First-principles data

- amorphous InGaZnO_x (In/Ga/Zn molar ratio 10/1/1), In atom (bonded to 5 O; 3.87 Å from the defect) at interstitial H (charge -1; as H on metal; nearest metals Ga at 1.6 Å, In at 2.9 Å, In at 3.1 Å, Zn at 3.2 Å and In at 3.3 Å): r2SCAN (remark: not checked against measurements; a learned potential made the glass; the structure isn't a minimum in HSE06; usually not the lowest form at this charge; without the cell's charged background, about 0.2 eV higher per unit of positive charge; with the core hole its sign may differ) In 1s BE shift (initial state only) vs. mean In BE of the defect-free film -0.10 eV, defect-induced initial-state shift in the In 1s binding energy of the same atom -0.10 eV
- amorphous In-Ga mixed oxide with a molar In-to-Ga ratio of 1:1, In atom (bonded to 6 O; to 7 O without the defect; 2.26 Å from the defect) at an O vacancy holding one H (charge +1; as H on metal; the missing O was bonded to 2 In and 2 Ga; nearest metals Ga at 1.6 Å, In at 2.2 Å, In at 2.3 Å, Ga at 2.6 Å and Ga at 3.6 Å): r2SCAN (remark: not checked against measurements; a learned potential made the glass; without the cell's charged background, about 0.2 eV higher per unit of positive charge; with the core hole its sign may differ) In 1s BE shift (initial state only) vs. mean In BE of the defect-free film 0.09 eV, defect-induced initial-state shift in the In 1s binding energy of the same atom 0.30 eV
- amorphous InGaZnO_x (In/Ga/Zn molar ratio 2/1/3), In atom (neighbours O at 2.08, 2.25, 2.26, 2.27 and 2.29 Å; H at 1.97 Å; nearest metal Zn at 2.91 Å; 1.97 Å from the defect) at an O vacancy holding one H (charge -1; as H on metal; the missing O was bonded to 3 In and 1 Zn; nearest metals In at 2.0 Å, In at 2.1 Å, Zn at 2.4 Å, Zn at 3.2 Å and Zn at 3.2 Å): r2SCAN (remark: not checked against measurements; a learned potential made the glass; it may ionize in a larger cell; metals trap two of the electrons, and in HSE06 such forms are almost never as stable as charge +1; includes a lasting rearrangement of the glass; without the cell's charged background, about 0.2 eV higher per unit of positive charge; with the core hole its sign may differ) In 1s BE shift (initial state only) vs. mean In BE of the defect-free film 0.23 eV, defect-induced initial-state shift in the In 1s binding energy of the same atom 0.10 eV
- amorphous In-Zn mixed oxide with a molar In-to-Zn ratio of 1:2, In atom (bonded to 5 O; to 6 O without the defect; 2.47 Å from the defect) at an O vacancy (charge +2; the missing O was bonded to 1 In and 3 Zn; nearest metals Zn at 1.8 Å, In at 2.5 Å, Zn at 2.5 Å, Zn at 2.6 Å and In at 3.3 Å): r2SCAN (remark: not checked against measurements; a learned potential made the glass; includes a lasting rearrangement of the glass; without the cell's charged background, about 0.2 eV higher per unit of positive charge; with the core hole its sign may differ) In 1s BE shift (initial state only) vs. mean In BE of the defect-free film 0.23 eV, defect-induced initial-state shift in the In 1s binding energy of the same atom 0.21 eV
- amorphous In-Zn mixed oxide with a molar In-to-Zn ratio of 1:1, In atom (bonded to 5 O; 3.73 Å from the defect) at interstitial H (charge +1; as a hydroxyl; nearest metals Zn at 2.5 Å, In at 2.6 Å, In at 2.6 Å, In at 2.7 Å and In at 3.1 Å): r2SCAN (remark: not checked against measurements; a learned potential made the glass; includes a lasting rearrangement of the glass; without the cell's charged background, about 0.2 eV higher per unit of positive charge; with the core hole its sign may differ) In 1s BE shift (initial state only) vs. mean In BE of the defect-free film 0.17 eV, defect-induced initial-state shift in the In 1s binding energy of the same atom -0.17 eV
- amorphous InGaZnO_x (In/Ga/Zn molar ratio 1/2/1), In atom (with a share of the trapped electrons; neighbours O at 2.19 and 2.26 Å; nearest metal Zn at 2.93 Å; 2.32 Å from the defect) at an O vacancy holding one H (charge -1; as H on metal; the missing O was bonded to 1 In and 2 Zn; nearest metals Zn at 1.7 Å, Zn at 1.9 Å, In at 2.3 Å, Ga at 3.3 Å and Ga at 3.7 Å): r2SCAN (remark: not checked against measurements; a learned potential made the glass; metals trap two of the electrons, and in HSE06 such forms are almost never as stable as charge +1; without the cell's charged background, about 0.2 eV higher per unit of positive charge; with the core hole its sign may differ) In 1s BE shift (initial state only) vs. mean In BE of the defect-free film 0.60 eV, defect-induced initial-state shift in the In 1s binding energy of the same atom 0.29 eV
- amorphous InGaZnO_x (In/Ga/Zn molar ratio 2/1/1), In atom (bonded to 5 O; to 6 O without the defect; 3.88 Å from the defect) at an O vacancy (charge +2; the missing O was bonded to 1 In and 2 Ga; nearest metals Ga at 1.7 Å, Ga at 2.2 Å, In at 2.3 Å, Zn at 3.1 Å and In at 3.3 Å): r2SCAN (remark: not checked against measurements; a learned potential made the glass; includes a lasting rearrangement of the glass; without the cell's charged background, about 0.2 eV higher per unit of positive charge; with the core hole its sign may differ) In 1s BE shift (initial state only) vs. mean In BE of the defect-free film 0.17 eV, defect-induced initial-state shift in the In 1s binding energy of the same atom 0.48 eV
- low-density amorphous structure of InGaZnO4 at 5.24 grams per cubic centimetre, In atom (with a share of the trapped electrons; neighbours O at 2.10, 2.20, 2.25 and 2.63 Å; nearest metal In at 2.83 Å; 4.36 Å from the defect) at interstitial H (charge -1; as a hydroxyl; nearest metals Zn at 2.5 Å, Zn at 2.6 Å, In at 2.8 Å, Ga at 2.9 Å and Zn at 3.1 Å): r2SCAN (remark: not checked against measurements; a learned potential made the glass; the structure isn't a minimum in HSE06; metals trap two of the electrons, and in HSE06 such forms are almost never as stable as charge +1; without the cell's charged background, about 0.2 eV higher per unit of positive charge; with the core hole its sign may differ) In 1s BE shift (initial state only) vs. mean In BE of the defect-free film 0.46 eV, defect-induced initial-state shift in the In 1s binding energy of the same atom 0.43 eV
- amorphous InGaZnO_x (In/Ga/Zn molar ratio 4/1/1), In atom (bonded to 6 O; 3.40 Å from the defect) at an O vacancy with one H 4.2 Å away (charge -1; as H on metal; the missing O was bonded to 1 In and 2 Ga; the metals nearest to the vacant site are Zn at 1.7 Å, In at 1.8 Å, In at 2.3 Å, In at 2.4 Å and Ga at 3.5 Å): r2SCAN (remark: not checked against measurements; a learned potential made the glass; metals trap two of the electrons, and in HSE06 such forms are almost never as stable as charge +1; without the cell's charged background, about 0.2 eV higher per unit of positive charge; with the core hole its sign may differ) In 1s BE shift (initial state only) vs. mean In BE of the defect-free film -0.12 eV, defect-induced initial-state shift in the In 1s binding energy of the same atom -0.05 eV
- amorphous InGaZnO_x (In/Ga/Zn molar ratio 1/1/4), In atom (bonded to 4 O; 3.29 Å from the defect) at interstitial H (charge -1; as H on metal; nearest metals Zn at 1.9 Å, In at 1.9 Å, Zn at 2.2 Å, Zn at 2.5 Å and Zn at 3.2 Å): r2SCAN (remark: not checked against measurements; a learned potential made the glass; usually not the lowest form at this charge; includes a lasting rearrangement of the glass; without the cell's charged background, about 0.2 eV higher per unit of positive charge; with the core hole its sign may differ) In 1s BE shift (initial state only) vs. mean In BE of the defect-free film -0.37 eV, defect-induced initial-state shift in the In 1s binding energy of the same atom -0.42 eV
- amorphous In2O3, In atom (with a share of the trapped electrons; neighbours O at 2.09, 2.21, 2.30 and 2.38 Å; nearest metal In at 3.06 Å; 1.84 Å from the defect) at an O vacancy with one H 2.8 Å away (charge -1; as H on metal; the missing O was bonded to 4 In; the metals nearest to the vacant site are In at 1.8 Å, In at 2.1 Å, In at 2.1 Å, In at 2.6 Å and In at 3.7 Å): r2SCAN (remark: not checked against measurements; a learned potential made the glass; it may ionize in a larger cell; metals trap two of the electrons, and in HSE06 such forms are almost never as stable as charge +1; without the cell's charged background, about 0.2 eV higher per unit of positive charge; with the core hole its sign may differ) In 1s BE shift (initial state only) vs. mean In BE of the defect-free film 0.31 eV, defect-induced initial-state shift in the In 1s binding energy of the same atom 0.53 eV
- amorphous InGaZnO_x (In/Ga/Zn molar ratio 5/1/6), In atom (bonded to 6 O; 3.55 Å from the defect) at an O vacancy with one H 2.0 Å away (charge -1; as H on metal; the missing O was bonded to 1 In, 1 Ga and 1 Zn; the metals nearest to the vacant site are Zn at 1.6 Å, Ga at 1.7 Å, In at 2.3 Å, Zn at 3.4 Å and In at 3.4 Å): r2SCAN (remark: not checked against measurements; a learned potential made the glass; it may ionize in a larger cell; metals trap two of the electrons, and in HSE06 such forms are almost never as stable as charge +1; without the cell's charged background, about 0.2 eV higher per unit of positive charge; with the core hole its sign may differ) In 1s BE shift (initial state only) vs. mean In BE of the defect-free film 0.21 eV, defect-induced initial-state shift in the In 1s binding energy of the same atom 0.07 eV
- amorphous InGaZnO_x (In/Ga/Zn molar ratio 2/1/2), In atom (bonded to 5 O; 3.85 Å from the defect) (the lower in shift of 2 such) at an O vacancy holding one H (charge +1; as H on metal; the missing O was bonded to 2 In and 1 Ga; nearest metals In at 2.0 Å, Ga at 2.0 Å, In at 2.1 Å, Ga at 3.2 Å and Zn at 3.6 Å): r2SCAN (remark: not checked against measurements; a learned potential made the glass; includes a lasting rearrangement of the glass; without the cell's charged background, about 0.2 eV higher per unit of positive charge; with the core hole its sign may differ) In 1s BE shift (initial state only) vs. mean In BE of the defect-free film -0.35 eV, defect-induced initial-state shift in the In 1s binding energy of the same atom -0.14 eV
- amorphous InGaZnO_x (In/Ga/Zn molar ratio 3/2/1), In atom (bonded to 6 O; 2.79 Å from the defect) at interstitial H (charge +1; as a hydroxyl; nearest metals In at 2.3 Å, In at 2.5 Å, In at 2.6 Å, Zn at 2.7 Å and In at 2.8 Å): r2SCAN (remark: not checked against measurements; a learned potential made the glass; without the cell's charged background, about 0.2 eV higher per unit of positive charge; with the core hole its sign may differ) In 1s BE shift (initial state only) vs. mean In BE of the defect-free film -0.04 eV, defect-induced initial-state shift in the In 1s binding energy of the same atom 0.21 eV
- amorphous In-Zn oxide (In:Zn = 2:1), In atom (bonded to 5 O; to 6 O without the defect; 2.08 Å from the defect) at an O vacancy with one H 2.7 Å away (charge -1; as H on metal; the missing O was bonded to 3 In and 1 Zn; the metals nearest to the vacant site are In at 1.5 Å, In at 2.1 Å, Zn at 2.2 Å, In at 2.4 Å and In at 3.7 Å): r2SCAN (remark: not checked against measurements; a learned potential made the glass; it may ionize in a larger cell; metals trap two of the electrons, and in HSE06 such forms are almost never as stable as charge +1; without the cell's charged background, about 0.2 eV higher per unit of positive charge; with the core hole its sign may differ) In 1s BE shift (initial state only) vs. mean In BE of the defect-free film -0.06 eV, defect-induced initial-state shift in the In 1s binding energy of the same atom 0.35 eV
- amorphous In-Zn mixed oxide with a molar In-to-Zn ratio of 5:1, In atom (bonded to 6 O; 2.83 Å from the defect) at two interstitial H from a split H2 (charge 0; as one H on metal and a hydroxyl; the metals nearest to either H are In at 1.8 Å, Zn at 2.3 Å, In at 2.6 Å, In at 2.8 Å and In at 3.2 Å): r2SCAN (remark: not checked against measurements; a learned potential made the glass; with the core hole its sign may differ) In 1s BE shift (initial state only) vs. mean In BE of the defect-free film 0.00 eV, defect-induced initial-state shift in the In 1s binding energy of the same atom 0.18 eV
- amorphous InGaZnO_x (In/Ga/Zn molar ratio 3/1/1), In atom (bonded to 6 O; 3.80 Å from the defect) at interstitial H (charge -1; as H on metal; nearest metals Zn at 1.6 Å, In at 2.3 Å, In at 2.6 Å, Zn at 3.7 Å and Ga at 3.7 Å): r2SCAN (remark: not checked against measurements; a learned potential made the glass; usually not the lowest form at this charge; includes a lasting rearrangement of the glass; without the cell's charged background, about 0.2 eV higher per unit of positive charge; with the core hole its sign may differ) In 1s BE shift (initial state only) vs. mean In BE of the defect-free film 0.12 eV, defect-induced initial-state shift in the In 1s binding energy of the same atom 0.07 eV
- amorphous In-Ga mixed oxide with a molar In-to-Ga ratio of 1:2, In atom (bonded to 7 O; 3.20 Å from the defect) at an O vacancy holding two H (charge 0; as two H on metals; the missing O was bonded to 2 Ga; nearest metals Ga at 1.7 Å, Ga at 1.9 Å, Ga at 2.6 Å, In at 3.4 Å and In at 3.5 Å): r2SCAN (remark: not checked against measurements; a learned potential made the glass; includes a lasting rearrangement of the glass; with the core hole its sign may differ) In 1s BE shift (initial state only) vs. mean In BE of the defect-free film -0.10 eV, defect-induced initial-state shift in the In 1s binding energy of the same atom 0.02 eV
- amorphous InGaZnO_x (In/Ga/Zn molar ratio 2/3/1), In atom (bonded to 5 O; 3.11 Å from the defect) at interstitial H (charge +1; as a hydroxyl; nearest metals Ga at 2.4 Å, Ga at 2.5 Å, In at 2.7 Å, Ga at 2.9 Å and Ga at 3.0 Å): r2SCAN (remark: not checked against measurements; a learned potential made the glass; without the cell's charged background, about 0.2 eV higher per unit of positive charge; with the core hole its sign may differ) In 1s BE shift (initial state only) vs. mean In BE of the defect-free film 0.28 eV, defect-induced initial-state shift in the In 1s binding energy of the same atom 0.05 eV
- amorphous In-Ga mixed oxide with a molar In-to-Ga ratio of 3:1, In atom (bonded to 5 O; 2.92 Å from the defect) at interstitial H (charge -1; as a hydroxyl; nearest metals In at 2.3 Å, In at 2.4 Å, In at 2.7 Å, In at 2.9 Å and In at 2.9 Å): r2SCAN (remark: not checked against measurements; a learned potential made the glass; metals trap two of the electrons, and in HSE06 such forms are almost never as stable as charge +1; without the cell's charged background, about 0.2 eV higher per unit of positive charge; with the core hole its sign may differ) In 1s BE shift (initial state only) vs. mean In BE of the defect-free film 0.59 eV, defect-induced initial-state shift in the In 1s binding energy of the same atom 0.33 eV
- amorphous InGaZnO_x (In/Ga/Zn molar ratio 1/3/2), In atom (neighbours O at 2.07, 2.22, 2.24, 2.25, 2.26 and 2.32 Å; nearest metal Ga at 3.10 Å), quenched structure 8, no defects: r2SCAN (remark: not checked against measurements; a learned potential made the glass) In 1s BE shift (initial state only) vs. mean In BE of the defect-free film 0.24 eV
- amorphous In-Ga-Zn oxide (In:Ga:Zn = 3:1:2), In atom (neighbours O at 2.10, 2.14, 2.17, 2.25 and 2.33 Å; H at 1.90 Å; nearest metal In at 3.05 Å; 1.9 Å from the defect) at interstitial H (charge -1; as H on metal; nearest metals In at 1.9 Å, In at 2.0 Å, Zn at 2.3 Å, Zn at 2.8 Å and In at 3.2 Å): r2SCAN (remark: not checked against measurements; a learned potential made the glass; usually not the lowest form at this charge; without the cell's charged background, about 0.2 eV higher per unit of positive charge; with the core hole its sign may differ) In 1s BE shift (initial state only) vs. mean In BE of the defect-free film 0.13 eV, defect-induced initial-state shift in the In 1s binding energy of the same atom -0.12 eV
- amorphous In-Zn mixed oxide with a molar In-to-Zn ratio of 1:5, In atom (bonded to 4 O and 2 H; to 5 O without the defect; 1.92 Å from the defect) at an O vacancy holding two H (charge 0; as two H on metals; the missing O was bonded to 2 In and 2 Zn; nearest metals Zn at 1.9 Å, In at 2.2 Å, In at 2.5 Å, Zn at 2.7 Å and Zn at 3.6 Å): r2SCAN (remark: not checked against measurements; a learned potential made the glass; with the core hole its sign may differ) In 1s BE shift (initial state only) vs. mean In BE of the defect-free film 0.32 eV, defect-induced initial-state shift in the In 1s binding energy of the same atom 0.12 eV
- amorphous In-Ga mixed oxide with a molar In-to-Ga ratio of 2:1, In atom (with a share of the trapped electrons; neighbours O at 2.10, 2.13, 2.17 and 2.24 Å; nearest metal In at 2.99 Å; 2.02 Å from the defect) at an O vacancy (charge 0; the missing O was bonded to 3 In; nearest metals In at 1.7 Å, In at 2.0 Å, In at 2.2 Å, In at 3.2 Å and In at 3.3 Å): r2SCAN (remark: not checked against measurements; a learned potential made the glass; with the core hole its sign may differ) In 1s BE shift (initial state only) vs. mean In BE of the defect-free film 0.60 eV, defect-induced initial-state shift in the In 1s binding energy of the same atom 0.45 eV
- amorphous InGaZnO_x (In/Ga/Zn molar ratio 1/3/6), In atom (bonded to 5 O; 3.14 Å from the defect) at an O vacancy holding two H (charge +2; as one H on metal and a hydroxyl; the missing O was bonded to 3 In and 1 Zn; nearest metals In at 2.2 Å, In at 2.4 Å, Zn at 2.5 Å, In at 3.1 Å and In at 3.2 Å): r2SCAN (remark: not checked against measurements; a learned potential made the glass; without the cell's charged background, about 0.2 eV higher per unit of positive charge; with the core hole its sign may differ) In 1s BE shift (initial state only) vs. mean In BE of the defect-free film -0.04 eV, defect-induced initial-state shift in the In 1s binding energy of the same atom 0.03 eV
- amorphous In-Zn mixed oxide with a molar In-to-Zn ratio of 1:3, In atom (with a share of the trapped electrons; neighbours O at 2.11, 2.21, 2.30 and 2.38 Å; nearest metal Zn at 2.86 Å; 1.42 Å from the defect) at an O vacancy with one H 4.1 Å away (charge -1; as H on metal; the missing O was bonded to 1 In and 3 Zn; the metals nearest to the vacant site are In at 1.4 Å, Zn at 1.8 Å, Zn at 2.1 Å, Zn at 2.7 Å and Zn at 3.3 Å): r2SCAN (remark: not checked against measurements; a learned potential made the glass; it may ionize in a larger cell; metals trap two of the electrons, and in HSE06 such forms are almost never as stable as charge +1; without the cell's charged background, about 0.2 eV higher per unit of positive charge; with the core hole its sign may differ) In 1s BE shift (initial state only) vs. mean In BE of the defect-free film 0.09 eV, defect-induced initial-state shift in the In 1s binding energy of the same atom 0.10 eV
- amorphous InGaZnO_x (In/Ga/Zn molar ratio 1/4/1), In atom (bonded to 5 O; 3.46 Å from the defect) at interstitial H (charge -1; as H on metal; nearest metals Ga at 1.6 Å, Zn at 2.7 Å, Ga at 3.1 Å, Ga at 3.2 Å and Zn at 3.3 Å): r2SCAN (remark: not checked against measurements; a learned potential made the glass; usually not the lowest form at this charge; without the cell's charged background, about 0.2 eV higher per unit of positive charge; with the core hole its sign may differ) In 1s BE shift (initial state only) vs. mean In BE of the defect-free film 0.35 eV, defect-induced initial-state shift in the In 1s binding energy of the same atom -0.03 eV